Within r2SCAN on HSE06 geometries, the (V_N + Si_Al) complex in 2H-aluminum nitride (charge +1, spin 1/2, about Cs symmetry, nucleus: N with 4 Al at 1.88 to 1.90 Å, 4.88 Å from the atom with the most spin, mean of 2 alike) is found to have a quadrupole coupling eQVzz/h of ¹⁴N of 0.13 MHz and a net spin on the atom (in its Voronoi cell) of 0.043 electrons.